We ran the study of adsorption in HSE06 (starting from r2SCAN's structures) on a (20-1)-oriented InGa2Te3 surface [C2/m, no. 12] and found that its ΔE_ads(CO) at the HSE06 level is 0.00 eV. When Li2ZnGeO4 [Pc] is calculated with derived from HSE06, and from the study of self-trapping (r2SCAN, with the carrier's self-interaction removed), with any spin-orbit correction, the theoretical band gap (including any spin-orbit correction) minus the self-trapped hole level depth is 3.85 eV. When ZnScGaO4 [Imma, no. 74] is calculated with HSE06 hybrid DFT, the net magnetic moment μ is 0.00 μ_B/atom. We ran r2SCAN meta-GGA on Ti8V24BC7 [Pm, no. 6] (NM calculation) and found that its enthalpy of formation is -0.33 eV atom⁻¹. We ran r2SCAN meta-GGA on the (311) surface of C15 HfNi2 [Fd-3m] and found that its r2SCAN energy change on adsorption of NH3 without dissociation is -1.44 eV. When L12 TiZn3 [Pm-3m] is calculated with r2SCAN meta-GGA, the density is 6.95 g cm⁻³, the energy relative to competing phases is 1 meV per atom, the cohesive energy is 2.50 eV atom⁻¹ and the DOS(EF) is 0.62 per eV per atom. When CeRu2CP [Cmcm] is calculated with r2SCAN+rVV10 (remark: the magnetic order is undecided), the net magnetic moment μ is 0.00 μ_B/atom. When ZrReFe [Amm2, no. 38] is calculated with r2SCAN+rVV10, the net magnetic moment μ is 0.00 μ_B/atom.